Simulation summary

Calculations on polar Pca2₁ HfO2 containing Y on 12.5% of cation sites together with compensating O-site vacancies on 3.12% of O sites ((001) film at 0% biaxial strain, one quasi-random Hf28Y4O62 cell, single domain, axis 1 the long one and 3 along the polarization as counted from fluorite) with DFT-PBEsol (remark: not checked against measurements) yield an elastic stiffness coefficient c44 (Voigt notation) of 75 GPa, an elastic stiffness coefficient c55 (Voigt notation) of 59 GPa and an elastic stiffness coefficient c66 (Voigt notation) of 101 GPa. With DFT (r2SCAN), we obtain for polar orthorhombic (Pca21) Hf0.5Zr0.5O2 with Ca on 3.12% of the cation sites and compensating vacancies on 1.56% of the O sites ((001) film at -3% biaxial strain, one quasi-random Zr16Hf15CaO63 cell, single domain, axis 1 the long one and 3 along the polarization as counted from fluorite) (remark: not checked against measurements) an elastic stiffness coefficient c44 (Voigt notation) of 92 GPa, an elastic stiffness coefficient c55 (Voigt notation) of 96 GPa and an elastic stiffness coefficient c66 (Voigt notation) of 141 GPa. With hybrid DFT (HSE06), we obtain for the polar Pca2₁ phase of ZrO2 with 3.12 cat.% Al and 3.12 cat.% Ta (stress-free, one quasi-random Zr30AlTaO64 cell, single domain, axis 1 the long one and 3 along the polarization as counted from fluorite) (remark: not checked against measurements) an elastic stiffness coefficient c44 (Voigt notation) of 86 GPa, an elastic stiffness coefficient c55 (Voigt notation) of 74 GPa and an elastic stiffness coefficient c66 (Voigt notation) of 113 GPa. With hybrid DFT (HSE06), we obtain for polar orthorhombic (Pca21) HfO2 with Al on 6.25% of the cation sites, compensating vacancies on 1.56% of the O sites and uncompensated vacancies on 1.56% of the O sites (stress-free, one quasi-random Hf30Al2O62 cell, single domain, axis 1 the long one and 3 along the polarization as counted from fluorite) (remark: not checked against measurements) an elastic stiffness coefficient c44 (Voigt notation) of 81 GPa, an elastic stiffness coefficient c55 (Voigt notation) of 62 GPa and an elastic stiffness coefficient c66 (Voigt notation) of 109 GPa.